First-principles data

| Formula | Space group | System | Functional | Remark | Result |
|---|---|---|---|---|---|
| slab model of the orthorhombic Pca21 HfO2 (110) surface (free-standing, 8 cation layers) | - | biaxially strained by -3%, bare surfaces, polar axis [001] | HSE06 on r2SCAN+rVV10 geometries | this method missed its lab check; it may have no barrier to the lower form; only metastable; the k-mesh can miss a band edge | ionisation potential from the bulk valence band maximum averaged over the two faces 6.92 eV |
| quartz (SiO2) | P3_221, no. 154 | N_O-P_Si pair, charge state +1, C1 symmetry | DFT (r2SCAN) | - | average distance between the defect P atom and 3 neighboring O atoms 1.536 Å; N-P bond distance at the defect site 1.613 Å; total spin magnetic moment 1 Bohr magnetons |
| a-Si3N4 with 4.3 NH2/nm² and 4.3 NH/nm² | - | ethanol adsorbed, supercell area of 1.16 nm² | HSE06-D3(BJ)//r2SCAN+rVV10 | not checked against measurements; one patch of a glass that a learned potential made; the slab has a lower form | molecular adsorption energy, E(surface + molecule) − E(surface) − E(molecule) -0.88 eV |
| dissociative ionization of gaseous AsOBr3 into AsBr3 + O⁺ + 2 e⁻ by electron impact | - | - | B2GP-PLYP-D3(BJ)//ωB97X-D3(BJ) | not checked against measurements | 0 K thermochemical limit for the reaction 16.67 eV |
| the gas-phase dissociation P(SiH3)2 → P(SiH3) + SiH3 | - | - | r2SCAN-D4//ωB97X-D3(BJ) | not checked against measurements | dissociation energy at 0 K 2.82 eV |
| the reaction cyclo[C(C(C)(CH))CCC(CH3)(O)CHCH]* + O* → cyclo[C(C(C)2)CCC(CH3)(O)CHCH]* + OH* on Ru(10-11) | - | - | rev-vdW-DF2 | this method missed its lab check | reaction barrier referenced to the separately adsorbed reactants 1.90 eV |
| bare (111)-oriented gold surface | - | ordered monolayer of the thiol C11H25NS (R-SH → RS* + ½ H2, R = 11-aminoundecyl), 3.92 molecules/nm², 2 per cell | r2SCAN+rVV10 on rev-vdW-DF2 geometries | not checked against measurements; without the herringbone reconstruction | work function of the bare surface 5.30 eV |
| *Ta(CH3)3Cl2 → *Ta(CH2)(CH3)2Cl2 + *H on TaSi2(10-12) (Si-terminated) | - | - | optB88-vdW//rev-vdW-DF2 | this method puts whole depositions too far uphill | surface reaction energy ΔE, each adsorbate in its own cell -0.47 eV |
| gaseous Al(O2CH) | - | name: (formato)aluminium | ωB97X-D3(BJ) | - | zero-point energy EZP 0.628 eV; lowest harmonic vibrational frequency 165 cm-1; maximum harmonic wavenumber ν̃_max 3084 cm-1 |
| reaction SnF3Cl(g) → SnF2Cl(g) + F(g) | - | - | CCSD(T)//ωB97X-D3(BJ) | not checked against measurements | dissociation energy at 0 K 4.70 eV |
| N on O's site in amorphous In-Zn oxide (In:Zn = 1:3) | - | at an O site originally bonded to Zn at 1.95 Å, Zn at 2.00 Å, Zn at 2.03 Å, In at 2.05 Å, Fermi level at the conduction band minimum, against ½N2 and ½O2 | HSE06 (relaxed in HSE06) | a learned potential made the glass; not checked against measurements, and a related check on crystals missed; one site in one model | E_f (q = +1) 5.37 eV; E_f (q = 0) 4.83 eV; E_f (q = -1) 3.85 eV |
| Al3Sc | Pm-3m, no. 221 | vacancy-mediated palladium diffusion, replacing aluminum, with an aluminum-site vacancy as its partner | DFT (r2SCAN) | not checked against measurements | solute–vacancy binding energy (positive = attractive) -0.10 eV |
| the Σ75 (7-51)[11-2] symmetric tilt grain boundary in rock-salt TiN | - | - | DFT (r2SCAN) | - | r_void,max (void center to nearest nucleus) 2.10 Å |
| gaseous GaCl2I | - | name: dichloroiodogallium | ωB97M-V//ωB97X-D3(BJ) | - | Ga 4s weight in the excess-electron MO of the relaxed anion 34 %; Cl 3p weight in the excess-electron MO of the relaxed anion 21 %; Ga 4p weight in the excess-electron MO of the relaxed anion 20 %; I 5p weight in the excess-electron MO of the relaxed anion 18 %; fraction of the relaxed anion's excess-electron orbital outside the occupied free-atom shells 7 %; root-mean-square (RMS) radius of the orbital occupied by the extra electron in the geometry-optimized anion 2.2 Å |
| isolated neutral He–W atom pair | - | ΔE = E_pair − ΣE_atom, lowest electronic state identified | scalar-relativistic Hartree-Fock | not checked against measurements | E_int at R = 0.35 Å 673.8 eV; E_int at R = 0.4 Å 477.6 eV; E_int at R = 0.45 Å 345.6 eV; E_int at R = 0.5 Å 254.3 eV |
| gas-phase dissociation AlCl(OiPr) → Al(OiPr) + Cl | - | - | CCSD(T)//ωB97X-D3(BJ) | not checked against measurements | dissociation energy at 0 K 2.93 eV |